{"formula": "Ge3≡Ge• center with its central Ge replaced by P near the interface between Al₂O₃ and Ge(001)", "case": "at a depth of 0.5 Å in Ge, measured from interface 2 between its lower (001) face and Al₂O₃", "xc": "HISS", "remark": "one site in one model; shallow levels aren't counted", "defect charge stable across the Ge bandgap [e]": 0.00}